| Formula | System | Method | Zero-point correction to the co-adsorption energy of both molecules before reaction [eV] | Zero-point correction to the reaction energy (from the separated reactants to the separated products) [eV] |
|---|---|---|---|---|
| alpha-cristobalite SiO2 (101) surface, single silanol coverage 4.9 /nm² | reaction O-MoCl4* + H2O + H2O → O-MoCl3(OH)* + HCl + H2O (co-reactant's ligand exchange; following O-H* + MoCl5 → O-MoCl4* + HCl; the grafted Mo is bonded to one O of the surface), periodic surface cell, 1.63 nm² | r2SCAN+rVV10 | 0.21 | -0.05 |